DFT results

r2SCAN run on Cu4SiGeTe6 [Cm] finished: formation enthalpy = -0.1 eV atom⁻¹
r2SCAN run on zircon-type praseodymium chromate(V) (remark: doubtful: it includes the strain energy of another functional's geometry) finished: formation enthalpy = -2.7 eV atom⁻¹
LDA run on rhombohedral CaSn2Bi2 [R-3m, no. 166] (remark: doubtful: it includes the strain energy of another functional's geometry) finished: formation enthalpy = -0.3 eV atom⁻¹
SevenNet-0 (machine-learned potential) run on cubic SrNiSi [P2_13, no. 198] finished: formation enthalpy = -0.5 eV atom⁻¹